Computed values

| Formula | Symmetry | Case | Method | Theoretical band gap [eV] |
|---|---|---|---|---|
| SnGeSi | P3m1 | +1.2% uniaxial strain along [0001] | r2SCAN | 0.00 |